Relaxed structures from a DFT study of interstitial Be at the threading edge (a-type) dislocation in AlN (P63mc)

They can include metastable forms and reference structures, such as a clean host or a free molecule. Learned potentials proposed many of the starting structures, and made any amorphous part.

The defect in the dipole's cell (Al340BeN340, charge +2), relaxed in r2SCAN:
681
Lattice="26.4386 0 -0.0002 1.6211 26.9622 -0.0001 0 0 9.9566" pbc="T T T"
Al 18.119 19.397 0.002
Al 2.888 19.469 0.007
N 11.784 8.805 1.85
N 9.004 9.067 1.817
N 22.261 16.171 1.836
N 23.658 18.976 1.843
N 23.308 21.953 1.789
N 20.196 22.133 1.817
Be 21.819 22.622 1.755
N 22.124 0.111 1.895
N 18.849 0.208 1.895
N 25.431 0.211 1.898
N 2.328 0.395 1.898
N 15.513 0.439 1.891
N 5.653 0.582 1.897
N 12.219 0.607 1.895
N 8.941 0.677 1.897
N 20.533 2.818 1.889
N 23.763 2.803 1.891
N 0.594 2.9 1.894
N 17.279 2.929 1.892
N 3.912 3.075 1.895
N 13.965 3.129 1.892
N 7.272 3.297 1.897
N 10.618 3.329 1.897
N 18.987 5.53 1.887
N 22.166 5.469 1.885
N 25.349 5.493 1.888
N 2.133 5.611 1.893
N 15.774 5.673 1.893
N 5.423 5.829 1.9
N 12.481 5.91 1.901
N 8.977 6.25 1.927
N 20.661 8.19 1.878
N 23.724 8.162 1.878
N 26.78 8.239 1.879
N 17.623 8.314 1.878
N 3.348 8.423 1.877
N 14.645 8.517 1.874
N 6.237 8.712 1.854
N 22.212 10.868 1.871
N 25.202 10.898 1.873
N 19.236 10.979 1.873
N 1.712 11.076 1.876
N 16.309 11.198 1.875
N 4.618 11.333 1.87
N 13.406 11.429 1.866
N 7.506 11.61 1.855
N 10.501 11.644 1.852
N 23.712 13.546 1.863
N 20.756 13.618 1.865
N 26.63 13.725 1.875
N 17.864 13.889 1.877
N 3.096 13.979 1.878
N 14.944 14.096 1.873
N 6.014 14.218 1.871
N 9.008 14.315 1.866
N 12.007 14.27 1.867
N 25.134 16.348 1.871
N 1.581 16.619 1.884
N 19.421 16.574 1.88
N 16.488 16.778 1.878
N 4.506 16.854 1.883
N 13.528 16.927 1.875
N 7.499 16.978 1.876
N 10.521 16.999 1.874
N 21.08 19.221 1.888
N 26.445 19.217 1.881
N 18.135 19.447 1.882
N 2.912 19.482 1.897
N 5.932 19.621 1.886
N 15.123 19.578 1.881
N 8.997 19.68 1.882
N 12.07 19.664 1.881
N 27.439 22.016 1.903
N 4.199 22.201 1.895
N 16.919 22.175 1.894
N 7.377 22.307 1.892
N 10.549 22.339 1.889
N 13.719 22.291 1.89
N 21.997 24.356 1.884
N 25.453 24.449 1.903
N 2.381 24.688 1.905
N 18.628 24.743 1.882
N 5.684 24.867 1.898
N 15.4 24.872 1.893
N 8.939 24.97 1.895
N 12.168 24.971 1.893
Al 22.275 17.87 2.442
Al 18.472 21.206 2.446
Al 18.887 2.042 2.47
Al 22.143 1.957 2.469
Al 25.418 2.028 2.472
Al 2.29 2.193 2.474
Al 15.573 2.237 2.471
Al 5.625 2.385 2.475
Al 12.255 2.418 2.472
Al 8.947 2.494 2.473
Al 20.563 4.63 2.471
Al 23.762 4.614 2.472
Al 0.547 4.7 2.474
Al 17.349 4.737 2.472
Al 3.818 4.866 2.477
Al 14.078 4.923 2.474
Al 7.162 5.083 2.501
Al 10.712 5.131 2.49
Al 19.102 7.332 2.475
Al 22.185 7.269 2.474
Al 25.277 7.292 2.476
Al 1.913 7.404 2.479
Al 16.053 7.47 2.477
Al 4.921 7.598 2.482
Al 13.077 7.673 2.479
Al 7.77 7.909 2.483
Al 10.283 7.976 2.494
Al 23.716 9.949 2.475
Al 20.694 9.98 2.475
Al 26.728 10.028 2.478
Al 17.706 10.111 2.475
Al 3.25 10.219 2.476
Al 14.773 10.319 2.473
Al 6.155 10.491 2.471
Al 11.88 10.573 2.47
Al 9.013 10.765 2.468
Al 22.216 12.64 2.474
Al 25.215 12.668 2.477
Al 19.239 12.761 2.475
Al 1.718 12.863 2.478
Al 16.334 12.999 2.473
Al 4.628 13.118 2.475
Al 13.421 13.213 2.471
Al 7.535 13.359 2.475
Al 10.497 13.391 2.474
Al 23.736 15.289 2.478
Al 20.74 15.375 2.476
Al 26.653 15.495 2.483
Al 17.881 15.688 2.474
Al 3.116 15.76 2.483
Al 14.957 15.885 2.474
Al 6.038 15.988 2.48
Al 12.004 16.04 2.474
Al 9.016 16.081 2.476
Al 25.105 18.095 2.487
Al 1.548 18.38 2.499
Al 19.528 18.377 2.479
Al 4.471 18.632 2.486
Al 16.572 18.566 2.477
Al 13.566 18.707 2.474
Al 7.483 18.754 2.478
Al 10.527 18.776 2.475
Al 22.592 20.359 2.508
Al 2.701 21.252 2.487
Al 5.827 21.399 2.479
Al 12.113 21.446 2.473
Al 15.262 21.356 2.47
Al 8.972 21.462 2.475
Al 23.836 23.634 2.514
Al 27.227 23.799 2.489
Al 20.137 23.894 2.529
Al 4.09 23.984 2.48
Al 16.964 23.969 2.475
Al 7.338 24.095 2.476
Al 10.55 24.13 2.474
Al 13.752 24.083 2.473
Al 22.085 26.288 2.463
Al 25.43 26.305 2.47
Al 2.33 26.487 2.477
Al 18.731 26.536 2.47
Al 5.652 26.662 2.475
Al 15.444 26.676 2.471
Al 8.935 26.771 2.473
Al 12.183 26.775 2.472
Al 26.221 20.858 2.596
N 7.735 7.829 4.339
N 10.31 7.866 4.341
N 11.878 10.541 4.349
N 9.017 10.735 4.325
N 10.493 13.372 4.348
N 23.741 15.278 4.349
N 22.252 17.839 4.303
N 18.889 2.046 4.379
N 22.145 1.968 4.378
N 25.418 2.049 4.381
N 2.289 2.219 4.384
N 15.583 2.247 4.381
N 5.629 2.41 4.388
N 12.26 2.434 4.387
N 8.95 2.513 4.388
N 20.565 4.636 4.374
N 23.761 4.624 4.375
N 0.543 4.716 4.377
N 17.355 4.744 4.376
N 3.814 4.887 4.382
N 14.089 4.934 4.381
N 7.186 5.12 4.389
N 10.712 5.151 4.389
N 19.108 7.326 4.366
N 22.185 7.268 4.367
N 25.273 7.293 4.368
N 1.9 7.399 4.366
N 16.071 7.456 4.364
N 4.892 7.576 4.36
N 13.113 7.641 4.358
N 23.717 9.944 4.363
N 20.691 9.971 4.362
N 26.734 10.019 4.364
N 17.7 10.094 4.362
N 3.257 10.202 4.364
N 14.771 10.296 4.362
N 6.16 10.466 4.353
N 22.213 12.632 4.358
N 19.223 12.742 4.36
N 25.226 12.659 4.36
N 1.733 12.849 4.366
N 16.322 12.978 4.363
N 4.641 13.103 4.363
N 13.41 13.192 4.358
N 7.545 13.341 4.35
N 20.72 15.353 4.352
N 26.663 15.489 4.366
N 17.87 15.67 4.365
N 3.116 15.758 4.373
N 14.949 15.869 4.364
N 6.042 15.978 4.365
N 11.998 16.029 4.36
N 9.016 16.073 4.36
N 25.099 18.091 4.353
N 1.488 18.416 4.387
N 19.515 18.361 4.368
N 4.448 18.632 4.379
N 16.576 18.557 4.371
N 13.567 18.702 4.369
N 7.474 18.754 4.372
N 10.525 18.775 4.369
N 22.64 20.506 4.419
N 25.833 21.02 4.399
N 18.446 21.214 4.353
N 2.605 21.265 4.401
N 5.799 21.408 4.387
N 15.266 21.363 4.376
N 8.965 21.471 4.379
N 12.116 21.454 4.377
N 23.81 23.592 4.408
N 20.3 23.796 4.403
N 27.199 23.815 4.401
N 4.073 23.998 4.392
N 17.009 23.978 4.39
N 7.333 24.111 4.386
N 10.554 24.144 4.382
N 13.766 24.096 4.383
N 22.104 26.271 4.373
N 25.426 26.322 4.383
N 2.324 26.511 4.388
N 18.763 26.521 4.38
N 5.65 26.685 4.388
N 15.457 26.689 4.385
N 8.937 26.79 4.386
N 12.188 26.791 4.385
Al 5.417 5.843 4.938
Al 12.495 5.919 4.932
Al 8.989 6.313 4.859
Al 9.009 9.008 4.939
Al 22.148 0.174 4.954
Al 18.85 0.257 4.957
Al 25.45 0.262 4.963
Al 2.339 0.435 4.965
Al 15.511 0.467 4.964
Al 5.658 0.611 4.962
Al 12.213 0.633 4.96
Al 8.941 0.7 4.96
Al 23.772 2.84 4.958
Al 0.603 2.936 4.959
Al 20.535 2.852 4.957
Al 17.275 2.963 4.956
Al 3.917 3.109 4.958
Al 13.963 3.156 4.956
Al 7.274 3.33 4.952
Al 10.616 3.354 4.951
Al 18.99 5.547 4.955
Al 22.168 5.487 4.957
Al 25.351 5.513 4.957
Al 2.129 5.63 4.954
Al 15.782 5.687 4.95
Al 20.661 8.189 4.961
Al 23.725 8.164 4.961
Al 26.781 8.236 4.962
Al 17.624 8.306 4.96
Al 3.345 8.412 4.962
Al 14.651 8.5 4.959
Al 6.241 8.682 4.953
Al 11.779 8.763 4.952
Al 22.21 10.857 4.965
Al 25.21 10.885 4.966
Al 19.226 10.961 4.963
Al 1.726 11.058 4.965
Al 16.297 11.174 4.96
Al 4.634 11.31 4.962
Al 13.393 11.401 4.959
Al 7.523 11.579 4.958
Al 10.493 11.613 4.957
Al 23.716 13.526 4.969
Al 20.742 13.591 4.967
Al 26.647 13.702 4.97
Al 17.845 13.857 4.961
Al 3.115 13.957 4.969
Al 14.926 14.067 4.962
Al 6.034 14.194 4.965
Al 11.994 14.247 4.962
Al 9.011 14.296 4.961
Al 22.249 16.147 4.963
Al 25.137 16.316 4.975
Al 19.404 16.527 4.966
Al 1.585 16.604 4.982
Al 16.472 16.745 4.967
Al 4.518 16.834 4.975
Al 13.515 16.905 4.966
Al 7.504 16.963 4.968
Al 10.517 16.985 4.965
Al 23.586 18.884 4.973
Al 21.102 19.093 4.997
Al 26.372 19.222 5.027
Al 18.125 19.404 4.977
Al 2.895 19.468 4.991
Al 5.926 19.613 4.977
Al 15.113 19.56 4.97
Al 8.993 19.676 4.969
Al 12.064 19.657 4.967
Al 24.007 21.754 4.979
Al 27.392 22.044 5.018
Al 4.18 22.211 4.984
Al 16.856 22.183 4.969
Al 7.372 22.317 4.971
Al 10.542 22.347 4.966
Al 13.702 22.298 4.966
Al 22.096 24.472 4.983
Al 25.489 24.531 4.982
Al 2.395 24.728 4.975
Al 18.647 24.766 5.003
Al 5.69 24.892 4.97
Al 15.394 24.896 4.97
Al 8.94 24.989 4.966
Al 12.163 24.99 4.965
Al 19.866 22.135 5.108
N 6.236 8.713 6.833
N 11.784 8.803 6.828
N 9.004 9.067 6.795
N 22.212 10.87 6.849
N 4.617 11.336 6.849
N 13.405 11.428 6.844
N 7.505 11.611 6.833
N 10.501 11.643 6.831
N 23.71 13.549 6.842
N 20.755 13.618 6.843
N 6.013 14.22 6.849
N 9.006 14.315 6.844
N 12.006 14.269 6.845
N 22.254 16.181 6.819
N 25.133 16.349 6.847
N 23.632 18.934 6.826
N 22.139 0.146 6.87
N 18.863 0.221 6.87
N 25.435 0.224 6.877
N 2.327 0.396 6.876
N 15.529 0.426 6.872
N 5.652 0.58 6.876
N 12.223 0.604 6.874
N 8.942 0.676 6.876
N 20.535 2.826 6.868
N 23.767 2.813 6.869
N 0.597 2.904 6.872
N 17.28 2.931 6.87
N 3.913 3.076 6.873
N 13.969 3.125 6.871
N 7.272 3.296 6.875
N 10.619 3.328 6.876
N 18.986 5.533 6.865
N 22.166 5.473 6.864
N 25.351 5.497 6.866
N 2.134 5.613 6.871
N 15.774 5.673 6.871
N 5.424 5.83 6.878
N 12.482 5.908 6.879
N 8.977 6.251 6.905
N 20.661 8.191 6.856
N 23.724 8.164 6.857
N 26.781 8.241 6.858
N 17.622 8.315 6.857
N 3.348 8.425 6.855
N 14.644 8.517 6.853
N 25.202 10.9 6.851
N 19.235 10.979 6.851
N 1.712 11.079 6.854
N 16.308 11.198 6.853
N 26.63 13.729 6.854
N 17.862 13.889 6.855
N 3.092 13.988 6.857
N 14.942 14.094 6.851
N 1.566 16.645 6.868
N 19.414 16.575 6.861
N 16.481 16.772 6.856
N 4.502 16.859 6.861
N 13.524 16.925 6.853
N 7.496 16.978 6.855
N 10.518 16.999 6.852
N 21.074 19.21 6.856
N 26.386 19.295 6.894
N 18.108 19.436 6.858
N 2.894 19.488 6.873
N 5.922 19.62 6.865
N 15.111 19.575 6.86
N 8.991 19.68 6.86
N 12.064 19.663 6.859
N 24.022 21.76 6.888
N 20.006 22.023 6.882
N 27.354 22.013 6.911
N 4.165 22.193 6.883
N 16.873 22.166 6.868
N 7.367 22.305 6.871
N 10.542 22.338 6.867
N 13.706 22.291 6.867
N 22.094 24.439 6.888
N 25.466 24.495 6.889
N 2.376 24.689 6.884
N 18.693 24.712 6.889
N 5.679 24.863 6.877
N 15.412 24.868 6.875
N 8.937 24.969 6.873
N 12.169 24.971 6.872
Al 18.889 2.044 7.446
Al 22.149 1.97 7.446
Al 15.58 2.229 7.448
Al 12.258 2.416 7.45
Al 20.563 4.634 7.449
Al 17.349 4.738 7.45
Al 6.154 10.493 7.449
Al 11.879 10.572 7.448
Al 9.012 10.765 7.447
Al 13.419 13.211 7.45
Al 22.258 17.882 7.449
Al 22.626 20.433 7.385
Al 18.417 21.2 7.439
Al 15.244 21.356 7.448
Al 23.818 23.587 7.426
Al 20.318 23.754 7.419
Al 16.996 23.958 7.445
Al 22.111 26.297 7.433
Al 18.763 26.509 7.447
Al 15.453 26.671 7.449
Al 25.42 2.035 7.451
Al 2.29 2.194 7.453
Al 5.625 2.385 7.453
Al 8.948 2.493 7.451
Al 23.764 4.62 7.45
Al 0.548 4.703 7.453
Al 3.818 4.866 7.456
Al 14.08 4.92 7.452
Al 7.162 5.083 7.479
Al 10.713 5.13 7.468
Al 19.101 7.333 7.453
Al 22.185 7.271 7.453
Al 25.278 7.294 7.454
Al 1.913 7.406 7.458
Al 16.053 7.47 7.455
Al 4.921 7.599 7.46
Al 13.078 7.672 7.457
Al 7.769 7.91 7.462
Al 10.282 7.975 7.472
Al 20.693 9.981 7.453
Al 23.716 9.951 7.454
Al 26.728 10.031 7.456
Al 17.705 10.112 7.453
Al 3.25 10.22 7.455
Al 14.773 10.319 7.451
Al 22.215 12.641 7.452
Al 25.214 12.672 7.456
Al 19.238 12.762 7.453
Al 1.717 12.866 7.457
Al 16.333 12.998 7.451
Al 4.625 13.123 7.453
Al 7.533 13.36 7.453
Al 10.496 13.39 7.452
Al 23.732 15.295 7.454
Al 20.737 15.377 7.452
Al 26.65 15.501 7.462
Al 17.877 15.688 7.453
Al 3.104 15.776 7.461
Al 14.953 15.882 7.452
Al 6.033 15.99 7.458
Al 12.001 16.039 7.453
Al 9.013 16.081 7.454
Al 25.095 18.099 7.466
Al 1.498 18.431 7.476
Al 19.518 18.389 7.45
Al 4.452 18.638 7.464
Al 16.56 18.559 7.454
Al 13.558 18.705 7.453
Al 7.475 18.755 7.457
Al 10.522 18.776 7.453
Al 25.808 21.02 7.48
Al 2.622 21.252 7.467
Al 5.807 21.398 7.457
Al 12.106 21.446 7.451
Al 8.965 21.462 7.453
Al 27.207 23.806 7.466
Al 4.079 23.98 7.459
Al 7.334 24.094 7.454
Al 10.55 24.129 7.452
Al 13.757 24.082 7.45
Al 25.429 26.318 7.451
Al 2.328 26.488 7.455
Al 5.65 26.66 7.453
Al 8.935 26.77 7.452
Al 12.185 26.774 7.45
N 19.108 7.327 9.345
N 22.185 7.269 9.346
N 25.273 7.293 9.346
N 1.9 7.399 9.345
N 16.071 7.457 9.343
N 4.892 7.576 9.338
N 13.113 7.641 9.336
N 7.735 7.829 9.317
N 10.31 7.866 9.319
N 23.717 9.945 9.341
N 20.691 9.972 9.341
N 26.734 10.019 9.342
N 17.7 10.094 9.341
N 3.256 10.203 9.342
N 14.771 10.297 9.34
N 6.16 10.467 9.331
N 11.878 10.541 9.327
N 9.017 10.735 9.304
N 22.213 12.632 9.336
N 19.223 12.743 9.338
N 25.226 12.66 9.338
N 1.732 12.851 9.344
N 16.322 12.978 9.342
N 4.64 13.104 9.341
N 13.409 13.191 9.337
N 7.545 13.341 9.329
N 10.492 13.372 9.327
N 23.741 15.278 9.326
N 20.72 15.354 9.329
N 26.659 15.491 9.346
N 17.871 15.671 9.345
N 3.114 15.76 9.349
N 14.948 15.868 9.343
N 6.041 15.979 9.343
N 11.997 16.029 9.339
N 9.015 16.073 9.338
N 22.249 17.843 9.312
N 25.086 18.092 9.333
N 19.514 18.369 9.346
N 13.565 18.702 9.348
N 10.524 18.775 9.347
N 22.555 20.514 9.306
N 23.777 23.625 9.349
N 20.326 23.818 9.332
N 22.147 1.977 9.36
N 25.418 2.049 9.361
N 18.887 2.057 9.358
N 2.289 2.218 9.362
N 15.582 2.251 9.358
N 5.629 2.41 9.366
N 12.259 2.435 9.365
N 8.95 2.513 9.366
N 20.565 4.639 9.353
N 23.762 4.627 9.354
N 0.543 4.716 9.356
N 17.354 4.748 9.355
N 3.814 4.886 9.36
N 14.089 4.936 9.359
N 7.186 5.12 9.367
N 10.712 5.151 9.367
N 1.481 18.421 9.362
N 4.443 18.634 9.358
N 16.571 18.554 9.352
N 7.472 18.754 9.35
N 25.739 21.042 9.446
N 18.414 21.208 9.372
N 2.591 21.263 9.381
N 5.795 21.408 9.364
N 15.261 21.364 9.361
N 8.963 21.471 9.357
N 12.114 21.454 9.356
N 27.187 23.819 9.384
N 4.069 23.999 9.371
N 17.01 23.975 9.362
N 7.332 24.111 9.364
N 10.553 24.144 9.36
N 13.766 24.096 9.36
N 22.103 26.318 9.363
N 25.422 26.327 9.372
N 2.322 26.51 9.368
N 18.765 26.534 9.359
N 5.649 26.685 9.366
N 15.458 26.69 9.363
N 8.937 26.79 9.364
N 12.188 26.792 9.363
Al 8.989 6.313 9.837
Al 22.088 24.513 9.846
Al 22.148 0.184 9.932
Al 18.846 0.271 9.932
Al 25.448 0.26 9.939
Al 2.338 0.433 9.942
Al 15.509 0.471 9.936
Al 5.658 0.611 9.94
Al 12.212 0.633 9.937
Al 8.94 0.7 9.938
Al 23.774 2.842 9.936
Al 0.603 2.936 9.937
Al 20.535 2.855 9.934
Al 17.273 2.967 9.933
Al 3.917 3.108 9.936
Al 13.962 3.158 9.933
Al 7.274 3.33 9.93
Al 10.616 3.355 9.928
Al 18.989 5.548 9.933
Al 22.169 5.488 9.935
Al 25.351 5.514 9.936
Al 2.129 5.63 9.933
Al 15.781 5.689 9.928
Al 5.417 5.843 9.917
Al 12.495 5.92 9.91
Al 20.661 8.19 9.939
Al 23.725 8.164 9.94
Al 26.781 8.237 9.941
Al 17.624 8.307 9.938
Al 3.345 8.412 9.941
Al 14.65 8.501 9.937
Al 6.241 8.682 9.931
Al 11.779 8.763 9.93
Al 9.009 9.008 9.917
Al 22.21 10.857 9.943
Al 25.21 10.886 9.944
Al 19.226 10.961 9.942
Al 1.726 11.059 9.943
Al 16.297 11.174 9.938
Al 4.634 11.31 9.94
Al 13.393 11.401 9.937
Al 7.522 11.579 9.936
Al 10.493 11.613 9.936
Al 23.716 13.526 9.946
Al 20.742 13.592 9.944
Al 26.646 13.703 9.947
Al 17.845 13.858 9.939
Al 3.115 13.958 9.945
Al 14.926 14.067 9.94
Al 6.033 14.195 9.943
Al 11.994 14.247 9.94
Al 9.011 14.296 9.939
Al 22.25 16.144 9.939
Al 19.407 16.532 9.939
Al 16.471 16.744 9.945
Al 13.514 16.905 9.944
Al 7.503 16.964 9.946
Al 10.516 16.985 9.943
Al 23.584 18.923 9.926
Al 15.11 19.56 9.948
Al 8.992 19.676 9.947
Al 12.062 19.657 9.945
Al 23.865 21.788 9.897
Al 27.355 22.029 9.945
Al 19.882 22.15 9.944
Al 4.173 22.209 9.948
Al 7.37 22.317 9.947
Al 10.541 22.347 9.945
Al 13.7 22.299 9.945
Al 25.463 24.519 9.927
Al 18.656 24.768 9.922
Al 5.688 24.892 9.947
Al 15.394 24.897 9.94
Al 8.939 24.989 9.943
Al 12.163 24.99 9.941
Al 25.133 16.321 9.952
Al 1.582 16.609 9.951
Al 4.516 16.835 9.952
Al 21.102 19.123 9.952
Al 26.358 19.249 9.954
Al 5.924 19.613 9.952
Al 16.848 22.188 9.952
Al 2.388 24.724 9.951
